Crystal; Case; Functional; Remark; Result
ZnO:In (P6_3mc, N_In = 5.9×10²⁰ cm⁻³, substitutional on 1.39% of the Zn sublattice); periodically doped with neutral impurities, r2SCAN cell parameters from before doping, excluding SOC; r2SCAN meta-GGA; the same calculation in HSE06 missed its lab check; "theoretical change in the band gap (undoped host with as many electrons in jellium) -0.012 eV; rise of the absorption edge (undoped host with as many electrons in jellium) 0.947 eV; optical effective mass (undoped host with as many electrons in jellium) 0.395 m_e; unscreened plasma energy (undoped host with as many electrons in jellium) 1.43 eV"
InGaZnO4 (R3m) with Hf on 25% of the In sites (3.1×10²¹ cm⁻³); crystal with Ga and Zn in separate layers, periodic array of neutral dopants, at the undoped r2SCAN lattice, no spin-orbit coupling; HSE06 on r2SCAN geometries; this method missed its lab check; "theoretical change in the band gap (undoped host with as many electrons in jellium) -0.244 eV; rise of the absorption edge (undoped host with as many electrons in jellium) 1.878 eV; optical effective mass (undoped host with as many electrons in jellium) 0.610 m_e; unscreened plasma energy (undoped host with as many electrons in jellium) 2.63 eV"
Zr-substituted R3m InGaZnO₄ (Ga-site fraction 6.25%, dopant density 7.7×10²⁰ cm⁻³); Ga and Zn ordered into separate layers, periodic impurities in the neutral charge state, lattice vectors from r2SCAN before doping, SOC off; r2SCAN meta-GGA; the same calculation in HSE06 missed its lab check; "theoretical change in the band gap (undoped host with as many electrons in jellium) -0.001 eV; rise of the absorption edge (undoped host with as many electrons in jellium) 1.007 eV; optical effective mass (undoped host with as many electrons in jellium) 0.390 m_e; unscreened plasma energy (undoped host with as many electrons in jellium) 1.65 eV"
2H-MoTe₂ (P63/mmc) with a substitutional Ta_Mo density of 4.1×10²⁰ cm⁻³ (3.12% of the Mo sublattice); neutral dopants periodically arranged in the layered bulk, cell fixed to the undoped r2SCAN+rVV10 one, spin-orbit interaction omitted; r2SCAN on r2SCAN+rVV10 geometries; the same calculation in HSE06 missed its lab check; theoretical change in the band gap (undoped host with as many holes in jellium) 0.004 eV